Simulation summary

Task: estimate the HSE06 result for K2PaF7 (space group C2/c).
Answer: calculated band gap 6.4 eV